Computed values

Compound, Case, Method, Remark, Result
adsorbate-free Mo(110), "C atom (bonded to N and 3 C) of intact adsorbed Ta(NtBu)(NEt2)3, adsorbate coverage of 0.65 per nm²", r2SCAN ΔSCF on r2SCAN+rVV10 geometries, "its lab check passed, but had no case like this", "C 1s binding energy (referenced to the Fermi level, calibrated to one measured line) 286.25 eV"
P21/c ZrO₂ co-doped with 3.12% Y on the cation sublattice and 1.56% H on the anion sublattice, "zero pressure, one Zr₃₁YO₆₃H SQS", r²SCAN, not checked against measurements, average high-frequency dielectric constant ε∞ 4.83
reactant complex (RC) of the oxidative addition NiCl₂(g) + GeH₄(g) → NiH(GeH₃)Cl₂(g), spin triplet, ωB97X-D3(BJ), -, ΔS with respect to the free reactants at 298 K and 1 bar -101.8 J/(mol K); Hirshfeld fragment charge (first reactant) -0.20 e; spin density summed over the first reactant's atoms 1.92
a free-standing (111) film of 3 cation layers cut from monoclinic (P21/c) HfO2, with 4 × (O replaced by 2 F) on each face per 49 Å² cell, r2SCAN on r2SCAN+rVV10 geometries, not checked against measurements, "specific surface energy (mean of both faces, relative to the crystal and free HF and H2O at 0 K) -0.88 J/m^2; E_rel w.r.t. bulk monoclinic P21/c, HF(g) and H₂O(g) at 0 K -445.0 meV per cation; ΔE per O → 2 F exchange vs. the bare slab (HF in, H₂O out, negative if favorable) -1.781 eV"